Computed values

r²SCAN predicts that SrIn₂Ge (P2₁/m) has a real part of the dielectric constant at a wavelength of 633 nm of -2.1 and an Im(ε) at 633 nm of 25.
r²SCAN gives ScW₅Mo₆ (Immm) a real part of the dielectric constant at a wavelength of 633 nm of -2.2 and an Im(ε) at 633 nm of 25.